Calculated properties

HSE run on LiGeTaO5 (space group P2_1/c, monoclinic) finished: theoretical minimum direct band gap = 5.56 eV